DFT results

## Heusler GaRu₂Mn
PET-OMat-S (machine-learned potential) results
remark: not the ground state
E_form: -0.24 eV atom⁻¹

## ThCs₂IBr₅ [I4mm, no. 107]
PET-OMat-S (machine-learned potential) results
E_form: -1.93 eV atom⁻¹

## Pd-Au-In compound Pd₅AuIn₆ [P2/m, no. 10]
DFT (r2SCAN) results
remark: doubtful: it includes the strain energy of another functional's geometry
E_form: -0.48 eV atom⁻¹

## Y-Sc-Pd-Sn compound YScPd₄Sn₂ [R-3m, no. 166]
OFR2 results
remark: doubtful: it includes the strain energy of another functional's geometry
E_form: -0.86 eV atom⁻¹

## Ca2LaYAl4Si4 [C2/m]
DFT (LDA) results
remark: doubtful: it includes the strain energy of another functional's geometry
E_form: -0.51 eV atom⁻¹

## Pb₂Co₃Ir₃Mn₃Si [Imm2, no. 44]
DFT (PBEsol) results
E_form: 0.04 eV atom⁻¹

## CaPtAl2 [R3m]
PET-MAD-S 1.6 (machine-learned potential) results
E_form: -0.83 eV atom⁻¹

## CsRbNiCl₅ (cesium rubidium nickel chloride) [Imm2, no. 44]
SOGGA results
E_form: -1.29 eV atom⁻¹

## Ba₂Hf₃O₈ (barium hafnium oxide) [C2/m, no. 12]
r2SCAN+rVV10 results
remark: doubtful: it includes the strain energy of another functional's geometry
E_form: -3.73 eV atom⁻¹

## Co-Pt-Ni compound CoPtNi₂ [P4/mmm, no. 123]
MS1 results
E_form: -0.09 eV atom⁻¹

## V₄ZnAlC₂ (vanadium zinc aluminum carbide) [P-6m2, no. 187]
hybrid DFT (HSE06) results
remark: doubtful: it includes the strain energy of another functional's geometry
E_form: -0.55 eV atom⁻¹

## Sc₂Co₃Si (scandium cobalt silicide) [P6₃/mmc, no. 194]
DFT (PBEsol) results
E_form: -0.67 eV atom⁻¹